r2SCAN+rVV10 run on methyl-terminated amorphous SiO2 with residual OH (2.8 Si-CH3 and 1.4 OH per nm²), a model of SiOCH, reaction [C4H6O2]H* + RuO4 → [C4H6O2]ORuO2(OH)* at a full inhibitor layer of butanoic acid (bound by nPrCOOH + OH* → C4H7O2* + H2O; 0.7 per nm²), 1.45 nm² cell (remark: not checked against measurements; one patch of a glass that a learned potential made; the slab may have a lower form) finished: transition-state energy relative to the separated reactants = 0.56 eV, E_TS − E_IS, with the adsorbed state as initial state (IS) = 1.02 eV, final-state energy with products adsorbed, relative to reactants at infinite separation = -1.04 eV
rev-vdW-DF2 run on Mo(C6H6)2_ad on the Si-terminated (112) facet of tetragonal MoSi2 in the presence of 15.7 preadsorbed silicon atoms per nm², 1.65 nm² cell (remark: this method missed its lab check on clean surfaces; the search may have missed a lower arrangement of the layer; the layer is metastable) finished: adsorption energy E_ads (negative = bound) = -1.09 eV, coverage-induced change in adsorption energy from the clean surface (positive if weaker) = -0.02 eV
rev-vdW-DF2 run on the reaction CH2NC(CH3)NC* → CH3CNCH2* + CN* on Ni-terminated δ-Ni2Si(100) (axes b < a < c) (remark: not checked against measurements) finished: reaction energy for separately adsorbed reactants and products = -0.40 eV
rev-vdW-DF2 run on the reaction CH3F* → CH3* + F* on Co/Si-terminated CoSi(100) (remark: this method missed its lab check) finished: intrinsic activation energy of the surface step, from the adsorbed reactant = 0.89 eV, TS energy vs. gas-phase reactant = 0.54 eV
r2SCAN with spin–orbit coupling + Boltzmann transport with a constant mean free path run on orthorhombic Pt2Ga (Pmma), r2SCAN structure, axes b < c < a (remark: not checked against measurements) finished: orbital contribution to the transverse MR ratio (3-axis avg., B·λ = 100 T·nm) = 3.6 %, orbital contribution to the transverse MR ratio (3-axis avg., B·λ = 1000 T·nm) = 100 %, orbital LMR at B × MFP = 100 T nm (mean of three axes) = 0.60 %, orbital LMR at B × MFP = 1000 T nm (mean of three axes) = 7.4 %
r²SCAN run on silicon, C-C pair (C_i–C_i), charge -1, C2h symmetry, local vibrational mode: the 2nd highest of 5, shared by the defect's C and C finished: modal KE fraction on the defect C with the larger d_min(C–Si) = 0.63, fraction of the mode's kinetic energy on the defect C atom that is closer to its nearest Si = 0.20, mode KE fraction on one Si (1.78 Å from defect C) = 0.08, mode KE fraction on one Si (1.81 Å from defect C) = 0.03, mode KE fraction on one Si (1.76 Å from defect C) = 0.03, mode KE fraction on one Si (1.79 Å from defect C) = 0.03
r²SCAN run on 3C-SiC (F-43m), Cr on Si's site, neutral, 2 unpaired electrons finished: Cr–C distance to the 4 nearest C neighbors = 1.95 angstrom, harmonic chromium–carbon stretch constant for the 4 closest carbon atoms = 10.2 eV/Å²
r²SCAN run on N on O's site in amorphous InGaZnO4, charge -1, as a nitride ion, with N bonded to In at 2.06 Å, In at 2.08 Å, In at 2.13 Å, In at 2.37 Å (remark: a learned potential made the glass) finished: highest local vibrational mode frequency of the defect (harmonic, frozen host) = 663 1/cm, AIM charge q(N) of that atom = -1.50 e
a collision-limit estimate on ωB97M-V//PBE0-D3(BJ) run on gas-phase reaction Cu(hfac)2(thf) → Cu(hfac)2 + THF, hfac: hexafluoroacetylacetonato, thf: tetrahydrofuran (remark: not checked against measurements) finished: log10(k∞,max/s⁻¹) at 200 °C = 11.5, log10(k∞,max/s⁻¹) at 300 °C = 12.8
r2SCAN+rVV10 run on free-standing ZrO2 slab (parent phase: cubic Fm-3m, orientation: (111), cation layers: 5), in-plane lattice relaxed, with areas as cut, bare, held to its symmetry (remark: not checked against measurements; keeps its phase only while its symmetry is held) finished: surface energy σ (mean of both faces) = 1.15 J m⁻², energy above the bulk monoclinic (P21/c) polymorph = 457.4 meV per cation, abs. face-to-face vacuum-level offset = 0.00 eV
transition-state theory on r2SCAN+rVV10 run on Cu2O(100) with a bridging OH density of 5.6 nm⁻², as a model of the native oxide on Cu, MoCl5 adsorbed on a full inhibitor layer of acetic acid (bound by AcOH + OH* → C2H3O2* + H2O; 5.6 per nm²), 1.43 nm² cell (remark: not checked against measurements; its electronic state is in doubt; with estimated vibrations) finished: activation energy for molecular desorption from the Arrhenius equation at 400 °C = 0.94 eV, log10(ν_des / s⁻¹) for desorption of the intact molecule at 400 °C = 16.7, decadic logarithm of the molecular desorption rate constant in s⁻¹ at 250 °C = 7.7, decadic logarithm of the molecular desorption rate constant in s⁻¹ at 400 °C = 9.7, decadic logarithm of the molecular desorption rate constant in s⁻¹ at 550 °C = 11.0
B2GP-PLYP-D3(BJ)//ωB97X-D3(BJ) run on gaseous HfF, name: hafnium monofluoride (remark: not checked against measurements) finished: VIE = 7.23 eV, adiabatic IE = 7.15 eV, vertical electron affinity EA_v = 0.04 eV